Computed values

ZnS<sub>2</sub>O<sub>7</sub> (zinc disulfate) (space group P2<sub>1</sub>/c)
functional: r2SCAN meta-GGA
net magnetic moment μ: 0.00 μB per atom

Ba<sub>3</sub>SrC<sub>6</sub> (space group P1), substitutional nitrogen impurity at the carbon site (N<sub>C</sub>)
functional: the study of a defect (r²SCAN+rVV10, against HSE06's band edges)
defect formation energy at mid-gap under the most favorable growth conditions: -0.21 eV

Ir<sub>5</sub>Si<sub>4</sub> (space group P2<sub>1</sub>/m), (301)-oriented surface
functional: r2SCAN meta-GGA
work function φ: 5.04 eV

Be2FeAl3O8 (space group P21/m), neutral O vacancy, O-rich
functional: r²SCAN+U
E<sub>f</sub>: 5.62 eV